At the r2SCAN+rVV10 level, OsGa15Si8Te8 [C2] shows a volume of 25.2 Å³ per atom. At the r2SCAN meta-GGA level, Ti3Zn2N [P4132] shows a surface energy of the lowest termination of the easiest face of 1.89 J/m². According to r2SCAN meta-GGA, a (130)-oriented YIrCd2 surface [Cmcm] has a work function of 3.71 eV. According to HSE06 hybrid DFT, Ag4HgGe2S7 [Cc] has a theoretical least direct gap of 1.68 eV and a theoretical band gap with spin-orbit coupling of 1.62 eV. At the r2SCAN+rVV10 level, Sn3As2Te2S4 [R-3m] shows a net moment of 0.00 μB per atom. At the r2SCAN meta-GGA level, a (211)-oriented ZrAuAl2 surface [P4/mmm] shows a work function of 4.01 eV. According to r2SCANh, LiCu15Ga16Te16S16 [P1] has a volume of 22.7 Å³ per atom. According to r2SCAN meta-GGA, Ca3GeSi2O9 [C2/c] has a density of 3.21 g/cm³, an energy above competing phases of 31 meV/atom and a cohesive energy of 6.00 eV/atom. According to r2SCAN meta-GGA, a (100)-oriented W3Al2GeSi3 surface [C2] has a work function of 4.44 eV. At the DD-RSH-CAM with spin-orbit coupling level, CaGeSe2 [Pm] shows a theoretical excess of the least direct gap over the band gap by DD-RSH-CAM of 0.00 eV. According to HSE06 hybrid DFT, magnesium zirconate [R3c] has a theoretical least direct gap of 6.47 eV. At the G0W0@r2SCAN (with r2SCAN's spin-orbit coupling added) level, ordered Ba0.5Ca0.5Ga2O4 [Imm2] shows a theoretical least direct gap by G0W0 with spin-orbit coupling of 5.77 eV and a theoretical excess of the least direct gap over the band gap by G0W0 with spin-orbit coupling of 0.00 eV. According to r2SCAN meta-GGA, the (301) surface of HfZrIr [Fmmm] has a surface energy of 2.05 J/m². At the r2SCAN meta-GGA level, the (010) surface of Lu7Fe2Te2 [Imm2] (no spin) shows a work function of 3.87 eV. According to r2SCAN meta-GGA, a (10-12)-oriented Zr5Si3B surface [P63/mcm] has a surface energy of 1.96 J/m². At the r2SCAN meta-GGA level, a (121)-oriented LaNi2ZnAl4 surface [Immm] (non-spin-polarized) shows a work function of 4.08 eV. At the r2SCAN meta-GGA level, Fe3B4 [Immm] (remark: another defect is cheaper) shows an energy of the cheapest swap of two unlike atoms of 4.23 eV. At the r2SCAN meta-GGA level, Th3Rh7Be2 [R-3m] shows an energy of formation of -0.77 eV per atom. According to r2SCAN meta-GGA, a (331)-oriented Heusler ScNi2In surface (non-spin-polarized) has a surface energy of 1.60 J/m². According to r2SCAN meta-GGA, the O_i defect in Ti5Si [R32] has a binding energy of one added O atom of 4.82 eV, a volume that one added O atom takes up of 11.1 Å³ and a change of the cell's net moment with one O atom added of 0.00 μB. According to r2SCAN meta-GGA, barium tetragermanate [P321] has a holes' distance to the next band at their edge of 0.05 eV, a holes' least distance to the next band, among the states near their edge of 0.00 eV and a distance from the holes' edge to the other spin's of 0.00 eV. According to r2SCAN+rVV10, a (211)-oriented Mg2AuInTe4 surface [I-42m] has a surface energy of 0.45 J/m². According to r2SCAN+rVV10, a (201)-oriented Hf2Ag surface [I4/mcm] has a surface energy of 1.86 J/m². According to r2SCAN+rVV10, LaGaOS2 [Pbcm] has an energy of formation of -2.20 eV per atom. According to r2SCAN+rVV10, a (11-26)-oriented In2SnTe surface [R3m] has a surface energy of 0.44 J/m². At the r2SCAN+rVV10 level, the (10-1) surface of X2-Sc2SiO5 [C2/c] shows a semilocal electron affinity of 2.99 eV and a semilocal ionisation energy of 8.06 eV. At the r2SCAN+rVV10 level, AcC2 [I4/mmm] shows a volume of 18.8 Å³ per atom. At the r2SCAN meta-GGA level, the V_Cu^0 defect in Cu3GaS4 [I-42m] shows a change of the net moment by a vacancy of 0.00 μB. At the r2SCAN meta-GGA level, CdInSbTe [Pmm2] shows a net moment of 0.00 μB per atom. According to HSE06 hybrid DFT, BaHo2Te4 [Pnma] (remark: 4f levels left out) has a theoretical band gap of 1.35 eV. According to r2SCAN meta-GGA, the dilute limit of Ga doping in Zr4BN3 [Pm-3m] has a heat of solution of Ga of 2.23 eV, a heat of solution of Ga at saturation of 3.56 eV and a change of volume by one atom of Ga of 10.6 Å³. At the r2SCAN meta-GGA level, Nb15PbB16 [Cmm2] shows a net moment of 0.00 μB per atom.